HSE06 run on Y2O2Te (space group I4/mmm) finished: calculated band gap = 1.65 eV
r2SCAN run on SrPt2As2 (space group P21/c) finished: crystallographic density D_x = 10.41 g/cc, formation energy ΔE_cp relative to the most competing phases = 65 meV atom⁻¹, energy of cohesion = 4.63 eV/atom, DOS at the Fermi level = 0.56 per eV per atom
rev-vdW-DF2 run on orthorhombic TiHCl (space group Pmmn, #59) finished: crystallographic density D_x = 3.07 g/cc, formation energy ΔE_cp relative to the most competing phases = 185 meV atom⁻¹, DOS at the Fermi level = 0.73 per eV per atom
PBEsol, harmonic run on orthorhombic Ti2O3(C4O4) (space group Cmmm, #65) finished: lowest Γ-point optical phonon frequency (PBEsol, negative if imaginary) = 90 cm^-1, highest zone-centre vibrational frequency in PBEsol neglecting LO–TO splitting = 1798 cm^-1, min ω_ph(q) over cell-doubling q (PBEsol, < 0 if imaginary) = 20 cm^-1, largest imaginary phonon frequency from PBEsol (shown as negative, 0 if none) = 0 cm^-1, PBEsol highest phonon frequency ω_max = 1798 cm^-1, centroid of the PBEsol phonon density of states = 566 cm^-1